First-principles data

Compound  Case  Method  Remark  Result
a Ge vacancy near the interface of HfO2 on Ge(001)  4.7 Å into the Ge from interface 1, the upper (001) face of Ge against HfO2, at a site bonded to 4 Ge  HISS  one site in one model; one charge is only metastable; the same calculation in HSE06 missed its lab check  defect level (+2/+1) above E<sub>V</sub> of germanium -0.19 eV
H interstitial close to the Ge(110)/GeO<sub>2</sub> interface  2.4 Å into the Ge from interface 2, bonded to 2 Ge at charge +1, bonded to 1 Ge at charge -1  TASK  one site in one model; a metastable level in HSE06; the same calculation in HSE06 missed its lab check  defect level (+1/0) above E<sub>V</sub> of germanium 0.66 eV; defect level (0/-1) above E<sub>V</sub> of germanium 0.01 eV